Computed values

Formula, Symmetry, Functional, Result
BaHI, P4/nmm, HSE06, calculated least direct gap 3.56 eV
TlAgI2, I4/mcm, HSE06, calculated least direct gap 2.02 eV
LiGeON, Pca21, PBE0, calculated least direct gap 5.84 eV; density 4.18 g/cm³
Li2ZnSiS4, Pmn21, HSE06, calculated least direct gap 4.09 eV
As3Ge2Li, Cc, HSE06, calculated least direct gap 0.97 eV; density 4.56 g/cm³
LuBi2O4Cl, P4/mmm, HSE06, calculated least direct gap 2.77 eV
B6Ba3F2O11, P2_1, HSE06, calculated least direct gap 7.08 eV
LiO7P2Sc, C2, HSE06, calculated least direct gap 7.30 eV